Simulation summary

free-standing (011) slab of polar orthorhombic (Pca21) Hf0.5Zr0.5O2 with 4 cation layers, polar c axis, layer-by-layer Hf/Zr ordering, no adsorbates
functional: HSE06 on r²SCAN+rVV10 geometries
remark: not checked against measurements; includes the effect of the field from its faces' net charge; it may have no barrier to the lower form; only metastable
surface excess energy per unit area relative to the parent crystal, averaged over both sides: 1.643 J/m2
excess energy over the monoclinic bulk crystal (space group P21/c): 1027.4 meV per cation

vacuum-separated HfO2 (100) slab containing 2 cation planes and constructed from the nonpolar orthorhombic structure (space group Pbcn), bare slab, Miller indices for a 4.9 × 5.7 × 5.2 Å cell
functional: r²SCAN+rVV10
remark: not checked against measurements; the film left that phase as it relaxed, and what it became depends on the search
surface excess energy per unit area relative to the parent crystal, averaged over both sides: 1.620 J/m2
excess energy over the monoclinic bulk crystal (space group P21/c): 1622.1 meV per cation
magnitude of the vacuum potential step across the slab: 0.00 eV